At the r2SCAN level, the (001) surface of AgCu (P2₁/m, #11) (12.0-Å-thick slab) shows a surface energy of 1.2 J/m².
At the mBEEF level, gamma-H₄NBr (P4/nmm, #129) shows a mean electron mass of 0.37 electron masses.
According to HSE03, a (001) film of Ir2O2F3 (about 11 Å thick (on the ordered crystal's own axes)) has a computed band gap of 0.0 eV.
According to r2SCAN, the (11-20) surface of Au₃Ag (P-6m2, #187) (7.1-Å-thick slab) has a work function of 4.8 eV.
At the r2SCAN level, gallium incorporated on the germanium sublattice in Sn₂GeSi₉ (P3m1, #156) (1-in-4 replacement) shows a density of states within about 0.4 eV of the Fermi level of 0.084 states/eV per atom.
At the PBEsol level, copper incorporated on the cobalt sublattice in Fe₂Co (P-6m2, #187) (1-in-18 replacement) (remark: doubtful: it relaxed to a cell whose proportions differ from the given one's by over 8%) shows a substitution energy of 0.3 eV.
According to PBEsol, the (001) surface of Ti₄SnTe₈ (F-43m, #216) (11.2-Å-thick slab) has a work function of 4.6 eV.
According to MS-B86bl, the (100) surface of Cs₂PbF₂Cl₂ (I4/mmm, #139) (4.9-Å-thick slab) (remark: doubtful: it includes the strain energy of another functional's geometry) has a surface energy of 0.1 J/m².
According to HSE06, TiAg₂Cu₃Al₄ (Cm, #8) has a computed band gap of 0.0 eV.
According to BLYP, the (001) surface of LaRuSn (C2/m) (19.9 Å film) has a density of states within about 0.2 eV of the Fermi level of 0.488 states/eV per atom.
According to HSE06, sulfur incorporated on the oxygen sublattice (4-fold site) in SrNi₂V₂O₈ (R-3, #148) (1-in-32 replacement) has a computed widest gap near the Fermi level of 3.915 eV, a computed gap between filled and empty levels of 3.915 eV, a net spin moment of the cell of 0.000 μB and a largest spin moment on one atom of 1.736 μB.
At the HSE06 level, Ba₅SrTi₄O₁₄ (Amm2, #38) shows a computed band gap of 3.4 eV.
At the HSEsol+SOC level, the (010) surface of AgBi₂O₃F (P2₁/m, #11) (3.5-Å-thick slab) shows an electron affinity of 2.5 eV.
At the rVV10 level, a two-dimensional (2D) nanosheet of NpSe₃ (P2₁/m, #11) (1L) shows a net moment of 0.8 μB per atom.
According to HSE06, cobalt incorporated on the zinc sublattice in chalcopyrite ZGP (1-in-8 replacement) has a computed widest gap near the Fermi level of 1.545 eV, a computed gap between filled and empty levels of 1.545 eV, a net spin moment of the cell of 3 μB and a largest spin moment on one atom of 2.439 μB. In experiments on undoped ZnGeP2 (I-42d), the band gap is 2.1 eV (single crystal, 300 K).
According to PBEsol, MgZn₃Bi₂Sb₂N₈ (P1, #1) has a computed band gap of 0.9 eV.